DFT results

SevenNet-l3i5+D3(BJ) (machine-learned potential) run on GeHfO4 in Cmmm finished: formation enthalpy = -2.59 eV/atom
GGA-PBE run on potassium titanium tungsten oxide (K2TiWO6) in R3m finished: formation enthalpy = -2.42 eV/atom
PET-OMAD-S (machine-learned potential) run on aluminum indium nitride (Al2InN3) in Immm finished: formation enthalpy = -0.71 eV/atom
GGA-PBEsol run on La4 P2 S3 in P-6m2 finished: formation enthalpy = -1.65 eV/atom
PET-MAD-S 1.6 (machine-learned potential) run on hafnium titanium aluminum carbide (Hf3TiAl2C2) in P-6m2 finished: formation enthalpy = -0.79 eV/atom
GGA-PBEsol run on gold copper oxide (AuCuO) in Cmme finished: formation enthalpy = -0.16 eV/atom
GGA-PBEsol run on SiO2 in C2/c finished: formation enthalpy = -2.87 eV/atom [experiment: SiO2 (alpha, P3121): formation enthalpy -910.94 kJ/mol, or -3.1471 eV/atom (298 K)]
GGA-PBE run on TaRu2 in Fd-3m (remark: doubtful: it includes the strain energy of another functional's geometry) finished: formation enthalpy = -0.04 eV/atom
rSCAN run on AuGaNBr in R3m (remark: doubtful: it includes the strain energy of another functional's geometry) finished: formation enthalpy = 0.13 eV/atom
GGA-PBE run on ordered Sc0.6Ga0.4N in R-3m (remark: doubtful: it includes the strain energy of another functional's geometry) finished: formation enthalpy = -1.17 eV/atom
GGA-PBEsol run on intermetallic Ni3Zn2Ga in P4/mmm finished: formation enthalpy = -0.32 eV/atom
TPSS run on Al3B3N4P2 in P3m1 (remark: doubtful: it includes the strain energy of another functional's geometry) finished: formation enthalpy = -0.13 eV/atom